Computed values

cubic O$_{3}$Sc$_{2}$ [Ia$\bar{3}$], complex formed by N incorporated on the O sublattice and a vacancy on the O sublattice, charge +1, C1 symmetry
functional: HSE06 at r2SCAN's lattice
defect bond length d_N-Sc (shortest): 1.993 Å

AlAs$_{8}$Ga$_{7}$ [F$\bar{4}$3m], Pt incorporated on the Ga sublattice, an ordered alloy, on the 4a site with 4 As neighbours at a mean 2.46 Å
functional: DD-RSH-CAM
d$_{min}$(Pt–As), q = +1: 2.40 Å
Pt dopant offset from the lattice site at q = +1: 0.10 Å
d$_{min}$(Pt–As), q = 0: 2.39 Å
Pt dopant offset from the lattice site at q = 0: 0.09 Å
d$_{min}$(Pt–As), q = -1: 2.42 Å
Pt dopant offset from the lattice site at q = -1: 0.10 Å

corundum (Al$_{2}$O$_{3}$), complex formed by La incorporated on the Al sublattice and Mg incorporated on the Al sublattice, in its lowest form at each charge
functional: r2SCAN
remark: not checked against measurements
trap level E$_{t}$ − E$_{v}$ (0/-): 0.93 eV
pressure coefficient of ε(0/-1) − E$_{V}$: 5 meV/GPa
pressure coefficient of E$_{C}$ − ε(0/-1): 44 meV/GPa

Pd$_{2}$Si [P$\bar{6}$2m], isolated [2$\bar{1}$$\bar{1}$0] nanowire with a diameter of 0.96 nm, made, 33 atoms per repeat, as Pd22Si11, 300 K, current along the wire
functional: r2SCAN
remark: not checked against measurements; partly reconstructed from the ideal cut
Sharvin conductance: 3.35 G₀
ballistic conductance normalised to cross-sectional area: 0.360 ×10¹⁵ S/m²
ballistic conductance per unit area relative to bulk: 1.01
electrical conductivity normalized to the bulk value for the same constant relaxation time: 0.382